Simulation summary

## Tl4In3GaC6 [Pm, no. 6]
r²SCAN results
average distance d_avg from Ga to the 3 nearest atoms: 2.143 angstrom
average distance d_avg from Tl to the 3 nearest atoms: 2.318 angstrom

## RuO3 [P6322, no. 182], (11-20) surface, 4.7 Å film
PBEsol+DMFT results
largest screened d-shell local moment in the paramagnetic phase: 0.272 Bohr magnetons
instantaneous d-shell moment (maximum over sites): 1.650 Bohr magnetons
quasiparticle mass enhancement: 1.206

## BaTeSe2 [P4mm, no. 99], Bi_Se, 3.12% Bi
GGA-PBEsol results
remark: doubtful
density of states N(E) averaged over approximately E_F ± 0.4 eV: 0.226 states/eV per atom

## Sc2Mn2SiGe [Pmn21]
HSE results
remark: not the ground state
calculated energy band gap: 0.00 eV

## tetragonal Zn3P2, Bi_Zn (site 3 of 3), 1 in 24
r2SCAN+SOC results
calculated HOMO-LUMO gap: 0.000 eV

## Mg3Au2In [Pmc21, no. 26], (110) surface, 4.0 Å film
GGA-PBEsol results
remark: doubtful
density of states N(E) averaged over approximately E_F ± 0.2 eV: 0.481 states/eV per atom

## MnAl12 [Im-3], Cr substituting for Mn, 1 in 4
HSE results
remark: doubtful: it includes the strain energy of another functional's geometry
substitutional energy: -0.51 eV

## Co3Se4O10Cl2 [C2/m], neutral Se vacancy, 38-atom cell
BEEF-vdW results
total magnetic moment per cell: 18 Bohr magnetons
highest spin magnetic moment among all atomic sites: 2.732 Bohr magnetons

## SrPd2Al [R-3m, no. 166], (10-10) surface, 10.0 Å film
optB88-vdW results
electron work function: 3.51 eV

## HfTi2O6 [P1, no. 1], Li_i⁰, 36-atom cell, from the pure elements
SevenNet-0 (machine-learned potential) results
defect formation energy: -2.46 eV

## ZnCd3Hg2S4Se2 [P1]
r²SCAN results
volume per atom: 25.6 Å^3/atom

## Zr2Fe3Ge [P63/mmc, no. 194], Al_Ge, 1 in 6
GGA-PBEsol results
density of states N(E) averaged over approximately E_F ± 0.4 eV: 0.671 states/eV per atom
spin polarization P close to the Fermi level: -6.94 %
total magnetic moment per cell: 23.12 Bohr magnetons
highest spin magnetic moment among all atomic sites: 1.597 Bohr magnetons